Calculated properties

We ran r2SCAN on GdNi3Al9 (space group R32) and found that its Gd 5d contribution to N(E_F) in states per eV per Gd atom is 0.43, its Gd 4f contribution to N(E_F) in states per eV per Gd atom is 0.017, its Ni 3d contribution to N(E_F) in states per eV per Ni atom is 0.16 and its Al 3p contribution to N(E_F) in states per eV per Al atom is 0.13.
When La2IrPtZn4 (space group Amm2) is calculated with r2SCAN, the La 5d contribution to N(E_F) in states per eV per La atom is 0.68, the La 4f contribution to N(E_F) in states per eV per La atom is 0.11, the Ir 5d contribution to N(E_F) in states per eV per Ir atom is 0.37, the Pt 5d contribution to N(E_F) in states per eV per Pt atom is 0.13 and the Zn 3d contribution to N(E_F) in states per eV per Zn atom is 0.009.
When monoclinic ZnCa3Ge3 (space group C2/m) is calculated with r2SCAN, the Ca 3d contribution to N(E_F) in states per eV per Ca atom is 0.23, the Zn 3d contribution to N(E_F) in states per eV per Zn atom is 0.005, the Ge 4s contribution to N(E_F) in states per eV per Ge atom is 0.023 and the Ge 4p contribution to N(E_F) in states per eV per Ge atom is 0.14.
When monoclinic AlNiLa (space group P2_1/c) is calculated with r2SCAN, the La 5d contribution to N(E_F) in states per eV per La atom is 0.47, the La 4f contribution to N(E_F) in states per eV per La atom is 0.058, the Ni 3d contribution to N(E_F) in states per eV per Ni atom is 0.19 and the Al 3p contribution to N(E_F) in states per eV per Al atom is 0.27.
When tetragonal Rh3Zr2Ca (space group P4/mmm) is calculated with r2SCAN, the Ca 3d contribution to N(E_F) in states per eV per Ca atom is 0.27, the Zr 4d contribution to N(E_F) in states per eV per Zr atom is 0.51 and the Rh 4d contribution to N(E_F) in states per eV per Rh atom is 0.40.
When hexagonal Sn4Au6Ba (space group P-6) is calculated with r2SCAN, the Ba 5d contribution to N(E_F) in states per eV per Ba atom is 0.29, the Au 5d contribution to N(E_F) in states per eV per Au atom is 0.072, the Sn 5s contribution to N(E_F) in states per eV per Sn atom is 0.079 and the Sn 5p contribution to N(E_F) in states per eV per Sn atom is 0.41.
We ran r2SCAN on trigonal Pb2Ti6O (space group P-3m1) and found that its Ti 3d contribution to N(E_F) in states per eV per Ti atom is 1.03, its Pb 6s contribution to N(E_F) in states per eV per Pb atom is 0.010, its Pb 6p contribution to N(E_F) in states per eV per Pb atom is 0.13 and its O 2p contribution to N(E_F) in states per eV per O atom is 0.052.
We ran r2SCAN on tetragonal GaRh4Sr2As3 (space group P-4m2) and found that its Sr 4d contribution to N(E_F) in states per eV per Sr atom is 0.37, its Rh 4d contribution to N(E_F) in states per eV per Rh atom is 0.54, its Ga 4s contribution to N(E_F) in states per eV per Ga atom is 0.056, its Ga 4p contribution to N(E_F) in states per eV per Ga atom is 0.46, its As 4s contribution to N(E_F) in states per eV per As atom is 0.027 and its As 4p contribution to N(E_F) in states per eV per As atom is 0.37.
We ran r2SCAN on monoclinic Sn2Cu2Sr (space group C2/m) and found that its Sr 4d contribution to N(E_F) in states per eV per Sr atom is 0.38, its Cu 3d contribution to N(E_F) in states per eV per Cu atom is 0.11, its Sn 5s contribution to N(E_F) in states per eV per Sn atom is 0.043 and its Sn 5p contribution to N(E_F) in states per eV per Sn atom is 0.49.
We ran r2SCAN on tetragonal ZnCoHf2 (space group P4/mmm) and found that its Hf 5d contribution to N(E_F) in states per eV per Hf atom is 1.12, its Co 3d contribution to N(E_F) in states per eV per Co atom is 0.38 and its Zn 3d contribution to N(E_F) in states per eV per Zn atom is 0.020.
When HfTiCu4 (space group Cmmm) is calculated with r2SCAN, the Hf 5d contribution to N(E_F) in states per eV per Hf atom is 0.42, the Ti 3d contribution to N(E_F) in states per eV per Ti atom is 0.70 and the Cu 3d contribution to N(E_F) in states per eV per Cu atom is 0.044.
When epsilon-NbN (space group P63/mmc) is calculated with r2SCAN, the Nb 4d contribution to N(E_F) in states per eV per Nb atom is 1.05 and the N 2p contribution to N(E_F) in states per eV per N atom is 0.21.
We ran r2SCAN on orthorhombic Bi2CaTeO8 (space group Cmmm) and found that its Ca 3d contribution to N(E_F) in states per eV per Ca atom is 0.014, its Bi 6s contribution to N(E_F) in states per eV per Bi atom is 0.20, its Bi 6p contribution to N(E_F) in states per eV per Bi atom is 0.013, its Te 5s contribution to N(E_F) in states per eV per Te atom is 0.011, its Te 5p contribution to N(E_F) in states per eV per Te atom is 0.026 and its O 2p contribution to N(E_F) in states per eV per O atom is 0.13.
We ran r2SCAN on cubic Mg2Sr (space group Fd-3m) and found that its Sr 4d contribution to N(E_F) in states per eV per Sr atom is 1.26.
We ran r2SCAN on PaUAs4 (space group P4mm) and found that its Pa 6d contribution to N(E_F) in states per eV per Pa atom is 0.22, its Pa 5f contribution to N(E_F) in states per eV per Pa atom is 0.95, its U 6d contribution to N(E_F) in states per eV per U atom is 0.085, its U 5f contribution to N(E_F) in states per eV per U atom is 0.85, its As 4s contribution to N(E_F) in states per eV per As atom is 0.011 and its As 4p contribution to N(E_F) in states per eV per As atom is 0.15.
We ran r2SCAN on monoclinic Zn2RhLa8 (space group C2/m) and found that its La 5d contribution to N(E_F) in states per eV per La atom is 0.90, its La 4f contribution to N(E_F) in states per eV per La atom is 0.10, its Rh 4d contribution to N(E_F) in states per eV per Rh atom is 0.31 and its Zn 3d contribution to N(E_F) in states per eV per Zn atom is 0.018.
We ran r2SCAN on monoclinic Mo3WNb (space group C2/m) and found that its Nb 4d contribution to N(E_F) in states per eV per Nb atom is 0.37, its W 5d contribution to N(E_F) in states per eV per W atom is 0.32 and its Mo 4d contribution to N(E_F) in states per eV per Mo atom is 0.42.
We ran r2SCAN on rhombohedral AlAg8Ca3 (space group R3m) and found that its Ca 3d contribution to N(E_F) in states per eV per Ca atom is 0.41, its Ag 4d contribution to N(E_F) in states per eV per Ag atom is 0.044 and its Al 3p contribution to N(E_F) in states per eV per Al atom is 0.83.
We ran r2SCAN on orthorhombic Sc4GeSiC (space group Cmcm) and found that its Sc 3d contribution to N(E_F) in states per eV per Sc atom is 0.11, its Ge 4s contribution to N(E_F) in states per eV per Ge atom is 0.002, its Ge 4p contribution to N(E_F) in states per eV per Ge atom is 0.040, its Si 3p contribution to N(E_F) in states per eV per Si atom is 0.040 and its C 2p contribution to N(E_F) in states per eV per C atom is 0.015.
We ran r2SCAN+rVV10 on orthorhombic BiY4Te3 (space group Cmmm) and found that its Y 4d contribution to N(E_F) in states per eV per Y atom is 0.87, its Bi 6s contribution to N(E_F) in states per eV per Bi atom is 0.004, its Bi 6p contribution to N(E_F) in states per eV per Bi atom is 0.12, its Te 5s contribution to N(E_F) in states per eV per Te atom is 0.008 and its Te 5p contribution to N(E_F) in states per eV per Te atom is 0.073.
When rhombohedral Pt4Fe (space group R-3m) is calculated with r2SCAN, the Fe 3d contribution to N(E_F) in states per eV per Fe atom is 0.61 and the Pt 5d contribution to N(E_F) in states per eV per Pt atom is 0.93.
When orthorhombic Ba2Ge3Si (space group Fmmm) is calculated with r2SCAN, the Ba 5d contribution to N(E_F) in states per eV per Ba atom is 0.25, the Ge 4s contribution to N(E_F) in states per eV per Ge atom is 0.11, the Ge 4p contribution to N(E_F) in states per eV per Ge atom is 0.30 and the Si 3p contribution to N(E_F) in states per eV per Si atom is 0.33.
When monoclinic Zr2HfSe4 (space group C2/m) is calculated with r2SCAN, the Hf 5d contribution to N(E_F) in states per eV per Hf atom is 0.82, the Zr 4d contribution to N(E_F) in states per eV per Zr atom is 0.67 and the Se 4p contribution to N(E_F) in states per eV per Se atom is 0.085.
We ran r2SCAN on triclinic Al5Ag6 (space group P1) and found that its Ag 4d contribution to N(E_F) in states per eV per Ag atom is 0.060 and its Al 3p contribution to N(E_F) in states per eV per Al atom is 0.30.
When monoclinic CoNiS4 (space group P2/m) is calculated with r2SCAN+rVV10, the Ni 3d contribution to N(E_F) in states per eV per Ni atom is 0.15, the Co 3d contribution to N(E_F) in states per eV per Co atom is 0.38 and the S 3p contribution to N(E_F) in states per eV per S atom is 0.24.
We ran r2SCAN on SrAg3Ge (space group I4mm) and found that its Sr 4d contribution to N(E_F) in states per eV per Sr atom is 0.49, its Ag 4d contribution to N(E_F) in states per eV per Ag atom is 0.060, its Ge 4s contribution to N(E_F) in states per eV per Ge atom is 0.075 and its Ge 4p contribution to N(E_F) in states per eV per Ge atom is 0.64.
When orthorhombic Al5AuV6 (space group Immm) is calculated with r2SCAN, the V 3d contribution to N(E_F) in states per eV per V atom is 0.37, the Au 5d contribution to N(E_F) in states per eV per Au atom is 0.045 and the Al 3p contribution to N(E_F) in states per eV per Al atom is 0.088.
We ran r2SCAN on orthorhombic AlLa3 (space group Pmmn) and found that its La 5d contribution to N(E_F) in states per eV per La atom is 1.05, its La 4f contribution to N(E_F) in states per eV per La atom is 0.13 and its Al 3p contribution to N(E_F) in states per eV per Al atom is 0.30.
When orthorhombic Mn3W13 (space group Amm2) is calculated with r2SCAN, the W 5d contribution to N(E_F) in states per eV per W atom is 0.35 and the Mn 3d contribution to N(E_F) in states per eV per Mn atom is 0.53.
We ran r2SCAN on La4PtSn (space group P21/m) and found that its La 5d contribution to N(E_F) in states per eV per La atom is 0.96, its La 4f contribution to N(E_F) in states per eV per La atom is 0.099, its Pt 5d contribution to N(E_F) in states per eV per Pt atom is 0.12, its Sn 5s contribution to N(E_F) in states per eV per Sn atom is 0.034 and its Sn 5p contribution to N(E_F) in states per eV per Sn atom is 0.30.
When trigonal Co3La2BaO9 (space group P-3) is calculated with r2SCAN+U, the Ba 5d contribution to N(E_F) in states per eV per Ba atom is 0.003, the La 5d contribution to N(E_F) in states per eV per La atom is 0.004, the La 4f contribution to N(E_F) in states per eV per La atom is 0.002, the Co 3d contribution to N(E_F) in states per eV per Co atom is 0.13 and the O 2p contribution to N(E_F) in states per eV per O atom is 0.087.
We ran r2SCAN on orthorhombic AuZr2C (space group Cmcm) and found that its Zr 4d contribution to N(E_F) in states per eV per Zr atom is 0.88, its Au 5d contribution to N(E_F) in states per eV per Au atom is 0.091 and its C 2p contribution to N(E_F) in states per eV per C atom is 0.13.